r2SCAN predicts that CaPdGa₆ (space group P4/mmm) has a C_abs/V of a small sphere in water (400–700 nm) of 13 μm²/μm³ and a C_abs/V of a small sphere in water (700–1350 nm) of 5.2 μm²/μm³.
r2SCAN predicts that RhAg₂Au₈ (space group C2/m) has an interband ε_2 averaged over 800–2500 nm of 41.
r²SCAN+rVV10 predicts that Sc₁₂Os₃Br₁₆ (space group P1̄) has a volume per atom of 28 Å3/atom.
r2SCAN predicts that SrHfS₃ (space group R3c) has a principal component of the electric field gradient at the strontium site of 4.38 ×10²¹ V/m², a η_Q(Sr) of 0.00, a magnitude of C_Q(Sr) of 32.3 MHz, a highest nuclear quadrupole resonance frequency of strontium of 5.38 MHz, a principal component of the electric field gradient at the hafnium site of 2.90 ×10²¹ V/m² and a η_Q(Hf) of 0.00.
r²SCAN+rVV10 predicts that CaAgBi (space group P63/mmc) has a ⟨V_Bader⟩(Ca) of 15.4 Å^3, a ⟨V_Bader⟩(Ag) of 25.7 Å^3 and a ⟨V_Bader⟩(Bi) of 39.0 Å^3.
r²SCAN+rVV10 gives Gd2O2ICl (space group P4mm) a heat of formation of -3.2 eV atom⁻¹.
r2SCAN gives CrFePd₆ (space group P4/mmm) a ⟨V_Bader⟩(Cr) of 10.8 Å^3, a ⟨V_Bader⟩(Fe) of 10.7 Å^3 and a ⟨V_Bader⟩(Pd) of 15.9 Å^3.
r²SCAN+rVV10 predicts that Ba₂MnPuSe₅ (space group Cmc2₁) has a Ba 5d contribution to N(E_F) in states per eV per Ba atom of 0.017, a Mn 3d contribution to N(E_F) in states per eV per Mn atom of 0.067, a Pu 6d contribution to N(E_F) in states per eV per Pu atom of 0.013, a Pu 5f contribution to N(E_F) in states per eV per Pu atom of 1.10 and a Se 4p contribution to N(E_F) in states per eV per Se atom of 0.084.